With HSE06 hybrid DFT, we obtain for a Cr$_\text{In}$ center in InAl$_3$P$_4$ (space group P$\bar{4}$3m) (ordered alloy) a d$_{min}$(Cr–P), q = -2 of 2.44 Å and a displacement of Cr from the lattice site in charge state -2 of 0.00 Å. Calculations on Cr on Ga's site in GaAl3P4 (space group P-43m) (an ordered alloy) with DD-RSH-CAM yield a d$_{min}$(Cr–P), q = +1 of 2.37 Å, a displacement of Cr from the lattice site in charge state +1 of 0.02 Å, a d$_{min}$(Cr–P), q = 0 of 2.40 Å, a displacement of Cr from the lattice site in charge state 0 of 0.12 Å, a d$_{min}$(Cr–P), q = -1 of 2.46 Å and a displacement of Cr from the lattice site in charge state -1 of 0.01 Å.